Simulation summary

Task: estimate the r2SCAN meta-GGA result for ordered Nb$_3$Mo$_{0.5}$W$_{1.5}$ (space group Amm2, No. 38).
Answer: volume 17.0 Å³/atom

Q: What does r2SCAN meta-GGA give for In$_4$SnO$_8$ (space group C2/m, No. 12) (-0.8% uniaxial deformation along [001])?
A: The lowest optical phonon at the zone centre (negative if imaginary) is 63.75 cm⁻¹, the mean electronic relative permittivity is 4.028 and the long-wavelength refractive index (mean over directions) is 2.007.

Q: What does DFT (PBEsol) give for Na$_2$LiInBr$_2$Cl$_4$ (space group P1, No. 1) (remark: doubtful)?
A: The hole mass (harmonic mean over directions) is 4.346 m_e.

Q: What does MS0 give for ScAgSe2 (space group P-421m)?
A: The volume is 22.0 Å³/atom.

Task: estimate the r2SCAN+D3(BJ)-ATM result for Zr$_2$TaNbO$_8$F$_2$ (space group P2, No. 3) ((001) biaxial strain, ε = +2.25%).
Answer: energy relative to the unstrained cell 12.96 meV/atom and mean in-plane stress, positive in tension 6.675 GPa

Q: What does r2SCAN meta-GGA give for Ni$_5$In (space group P$\bar{6}$2m, No. 189) (in the unit cell of Cu$_5$In) (remark: doubtful: the result may have an error that comes from the set-up or the analysis; without LO-TO splitting)?
A: The highest zone-center phonon frequency is 211 cm-1.

Task: estimate the PET-MAD-S 1.6 (machine-learned potential) result for Co$_3$Si (space group P6$_3$/mmc, No. 194) (remark: without LO-TO splitting).
Answer: highest zone-center phonon frequency 387 cm-1

Task: estimate the OFR2 result for ordered NbW$_{0.5}$Mo$_{0.5}$ (space group P4/mmm, No. 123).
Answer: density of states within about 0.4 eV of the Fermi level 0.695 states/eV per atom